Computed values

With PBEsol+D3(BJ), we obtain for monoclinic F6 K1 Li5 [C2/m] (remark: doubtful: the cell and its end members may not have kept one structure) an enthalpy of mixing ΔH_mix from the Fm-3m end members KF and LiF of 116.8 meV atom⁻¹.